monoclinic Mg2Sb2O7 (space group C2/m, no. 12) / HSE06 / calculated lowest direct band-gap energy E_dir: 4.356 eV / directional harmonic mean hole mass ⟨1/mh*⟩⁻¹: 4.252 mₑ
orthorhombic BaGa2Se4 (space group Cccm, no. 66), (010) biaxial strain, ε = +1.5% / vdW-DF2 / calculated lowest direct band-gap energy E_dir: 1.632 eV
AgSnGaF6 (space group P3), -0.75% biaxial strain in the (0001) plane / HLE17 / calculated lowest direct band-gap energy E_dir: 5.138 eV
Cd4As3P5 (space group P1) / PBEsol / calculated lowest direct band-gap energy E_dir: 1.477 eV
triclinic CH8N4O4Te (space group P-1, no. 2), +2% (100) biaxial strain, out-of-plane dimension fixed / RS-DDH / calculated lowest direct band-gap energy E_dir: 6.378 eV
tetragonal MgInAlSe4 (space group I-4, no. 82) / HSE06 / calculated lowest direct band-gap energy E_dir: 2.893 eV
monoclinic MgZn3Hg2Te6 (space group C2, no. 5) / HSE06 / calculated lowest direct band-gap energy E_dir: 1.481 eV
orthorhombic K2PdS2 (space group Immm, no. 71) / HSE06 / calculated lowest direct band-gap energy E_dir: 2.841 eV
triclinic C28H26N4S4 (space group P-1, no. 2), P = 1.5 GPa / PBEsol+D3(BJ) / calculated lowest direct band-gap energy E_dir: 0.799 eV
tetragonal ScSn2TaO6 (space group P4/mmm, no. 123), constrained to the ScPb2TaO6 lattice / AM05 / calculated lowest direct band-gap energy E_dir: 1.579 eV
monoclinic Ga6PAs5 (space group Cm, no. 8) / HSE06@PBE / calculated lowest direct band-gap energy E_dir: 1.448 eV
tetragonal Pb2ZrTiO6 (space group P4/mmm, no. 123) / QSGW / calculated lowest direct band-gap energy E_dir: 3.264 eV / median energy of optical excitations: 7.533 eV
cubic Ba2LaSbO6 (space group Fm-3m, no. 225) / LC-ωPBE / calculated lowest direct band-gap energy E_dir: 11.41 eV
Mn2GeSe4 (space group I-42m) / HSE12s / calculated lowest direct band-gap energy E_dir: 2.409 eV / directional harmonic mean hole mass ⟨1/mh*⟩⁻¹: 0.606 mₑ / maximum site-projected spin moment: 4.445 μ_B
Cs2UO2Br4 (space group C2/m) / TPSSh / calculated lowest direct band-gap energy E_dir: 2.833 eV
monoclinic Sr2ScNbO6 (space group C2/m, no. 12) / HSE06 / calculated lowest direct band-gap energy E_dir: 4.614 eV